Calculated properties

Q: What does DFT-PBEsol give for monoclinic CdCo₃O₄ in Cm (remark: not the ground state)?
A: The crystallographic density Dx is 6.094 g/cm³, the average nearest-neighbour interatomic distance is 1.947 Å, the lattice parameter along the a axis is 10.65 Å, the cell length b is 6.442 Å, the lattice constant c is 7.643 Å and the cell angle beta (conventional cell) is 132.8 °.

Q: What does DFT-PBEsol give for ZrSi2O6 in C222?
A: The crystallographic density Dx is 2.622 g/cm³, the average nearest-neighbour interatomic distance is 1.658 Å, the lattice parameter along the a axis is 5.183 Å, the cell length b is 9.908 Å, the lattice constant c is 6.004 Å and the Zr-site bond length averaged over the 4 nearest neighbours is 1.946 Å.

Task: estimate the DFT (LDA) result for tetragonal Pb₃ZrHf₂O₉ in P4/mmm.
Answer: crystallographic density Dx 9.821 g/cm³, average nearest-neighbour interatomic distance 2.210 Å, lattice parameter along the a axis 4.089 Å, lattice constant c 12.27 Å and Hf-site bond length averaged over the 6 nearest neighbours 2.042 Å

Q: What does r2SCAN+D3(BJ) give for InSbS3 in C2/m?
A: The crystallographic density Dx is 4.779 g/cm³, the average nearest-neighbour interatomic distance is 2.622 Å, the lattice parameter along the a axis is 18.30 Å, the cell length b is 3.833 Å, the lattice constant c is 6.641 Å and the cell angle beta (conventional cell) is 96.89 °.

Task: estimate the DFT-PBEsol result for rhombohedral NaBiSeTe in R3m.
Answer: crystallographic density Dx 6.245 g/cm³, average nearest-neighbour interatomic distance 3.009 Å, lattice parameter along the a axis 4.298 Å, lattice constant c 21.86 Å and Bi-site bond length averaged over the 6 nearest neighbours 3.032 Å

Q: What does DFT-r2SCAN give for rhombohedral Mg₂GaIn₃O₈ in R-3m?
A: The crystallographic density Dx is 5.737 g/cm³, the average nearest-neighbour interatomic distance is 2.042 Å, the lattice parameter along the a axis is 6.257 Å, the lattice constant c is 15.13 Å and the Mg-site bond length averaged over the 4 nearest neighbours is 2.021 Å.

Task: estimate the DFT-PBE result for hexagonal TaInS₂ in P6₃/mmc.
Answer: crystallographic density Dx 6.929 g/cm³, average nearest-neighbour interatomic distance 2.588 Å, lattice parameter along the a axis 3.334 Å, lattice constant c 17.92 Å and In-site bond length averaged over the 2 nearest neighbours 2.921 Å

Task: estimate the PBE+D3(BJ) result for monoclinic tin tetrachloride (SnCl₄) in P2/c.
Answer: crystallographic density Dx 3.179 g/cm³, cell length b 7.263 Å, lattice constant c 6.219 Å, cell angle beta (conventional cell) 108.4 ° and Sn-site bond length averaged over the 6 nearest neighbours 2.495 Å

Task: estimate the DFT-PBE result for Mn2ZrTiO6 in R3.
Answer: crystallographic density Dx 4.900 g/cm³, average nearest-neighbour interatomic distance 2.000 Å, lattice parameter along the a axis 5.299 Å, lattice constant c 14.42 Å and Zr-site bond length averaged over the 6 nearest neighbours 2.116 Å

Task: estimate the DFT-PBEsol result for CrTaC2 in P4/mmm.
Answer: crystallographic density Dx 10.68 g/cm³, average nearest-neighbour interatomic distance 2.145 Å, lattice parameter along the a axis 3.052 Å, lattice constant c 4.291 Å and Cr-site bond length averaged over the 6 nearest neighbours 2.154 Å

Task: estimate the DFT-PBE result for trigonal MnVP₂ in P-3m1.
Answer: crystallographic density Dx 5.299 g/cm³, average nearest-neighbour interatomic distance 2.349 Å, lattice parameter along the a axis 3.205 Å, lattice constant c 5.911 Å and P-site bond length averaged over the 6 nearest neighbours 2.369 Å

Q: What does DFT (LDA) give for tetragonal NaZn₂Ga₂ in I4/mmm?
A: The crystallographic density Dx is 5.547 g/cm³, the average nearest-neighbour interatomic distance is 2.602 Å, the lattice parameter along the a axis is 3.960 Å, the lattice constant c is 11.20 Å and the Ga-site bond length averaged over the 5 nearest neighbours is 2.514 Å.